Calculated properties

At the HSE06 hybrid DFT level, Sn3TiS7Se (space group P3m1) (uniaxially strained by -2.4% along [1-100]) shows a theoretical direct gap E_g,dir of 0.751 eV.
According to HSEsol, Pb8Se7Te (space group C2/m) (+1% isotropic strain within the (100) plane) has a theoretical direct gap E_g,dir of 0.647 eV.
According to DFT (PBEsol), an atomically thin sheet of Hf4Se3S5 (+1.2% in-plane biaxial strain) has a theoretical direct gap E_g,dir of 0.762 eV.
According to HSE06@PBE, TlF (space group Fm-3m) has a theoretical direct gap E_g,dir of 2.884 eV.
At the PBE0@PBE level, SrSnZr2O6 (space group P4/mmm) shows a theoretical direct gap E_g,dir of 4.913 eV.
According to DFT (PBEsol), Hg2CdMgS4 (space group Pmm2) (in the unit cell of MgCdHg2Se4) has a theoretical direct gap E_g,dir of 0.496 eV.
According to HSE06@PBE, LuTaO4 (space group P2/c) has a theoretical direct gap E_g,dir of 6.365 eV.
At the rev-vdW-DF2 level, Sn2PbO3 (space group P4/nmm) (uniaxially strained by -0.75% along [001]) shows a theoretical direct gap E_g,dir of 1.440 eV.
According to HSE06@PBE, AlGa2BN4 (space group Pm) (-2% isotropic strain within the (001) plane) has a theoretical direct gap E_g,dir of 3.540 eV.
According to HSE06 hybrid DFT, 4H-Ge (-1% isotropic strain within the (0001) plane) has a theoretical direct gap E_g,dir of 0.655 eV.
According to rev-vdW-DF2, Sn4SSe2Te (space group Pm) has a theoretical direct gap E_g,dir of 0.722 eV.
According to DFT (PBEsol), a sheet of CdSeMoO6 has a theoretical direct gap E_g,dir of 3.484 eV.